Computed values

Compound  Case  Theory  Remark  Mean bond length in cation layer 1 (counted from the surface, mean of both faces) [Å]  Mean bond length in cation layer 2 (counted from the surface, mean of both faces) [Å]  Mean bond length in cation layer 3 (counted from the surface, mean of both faces) [Å]  Mean bond length in cation layer 4 (counted from the surface, mean of both faces) [Å]
free-standing HfO₂ slab (parent phase: antipolar orthorhombic Pbca, orientation: (201), cation layers: 7)  hkl relative to a 10.0 Å × 5.2 Å × 5.0 Å cell, unpassivated  r²SCAN+rVV10  not checked against measurements  2.047  2.131  2.148  2.142